DFT results

Formula & Space group & Case & Functional & Result \\
\hline
NiZn2Si & I-4m2 & on the lattice of NiCu2Si & vdW-DF-cx & DOS within ~0.2 eV of E$_{F}$ 0.436 states/eV per atom; mean Fermi speed 5.614 10⁵ m/s; maximum spin magnetic moment on a single atom 0.000 Bohr magnetons \\
Ra2ZnF6 & P-3m1 & - & WC & CBM effective mass 0.38 m_e \\